According to r²SCAN+rVV10 on rev-vdW-DF2 geometries, an ordered monolayer of the phosphonic acid C8H19O3P (R-PO(OH)2 → RPO3H* + ½ H2, R = octyl) on clean Al(111) (2-molecule cell, 4.15 molecules/nm²) (remark: not checked against measurements) has a work function of the bare surface of 4.15 eV.

At the BEEF-vdW on rev-vdW-DF2 geometries level, an ordered monolayer of the alkyne C6H10 (R-C≡CH → RCC* + ½ H2, R = butyl) on clean Ir(111) (2-molecule cell, 4.49 molecules/nm²) (remark: not checked against measurements) shows a work function of the bare surface of 5.72 eV.